{"compound": "CH2CHCHCH2 adsorbed on Ru(0001)", "method": "RPBE//rev-vdW-DF2", "remark": "the same calculation in rev-vdW-DF2 missed its lab check on binding energies", "harmonic free energy of adsorption at 10 Pa (200 °C) [eV]": 0.29, "harmonic free energy of adsorption at 10 Pa (300 °C) [eV]": 0.58, "harmonic free energy of adsorption at 10 Pa (400 °C) [eV]": 0.86}
{"compound": "AlF adsorbed on the Al-terminated Al3Ta(110) surface", "method": "RPBE//rev-vdW-DF2", "remark": "the same calculation in rev-vdW-DF2 missed its lab check on binding energies", "harmonic free energy of adsorption at 10 Pa (200 °C) [eV]": -0.07, "harmonic free energy of adsorption at 10 Pa (300 °C) [eV]": 0.15, "harmonic free energy of adsorption at 10 Pa (400 °C) [eV]": 0.37}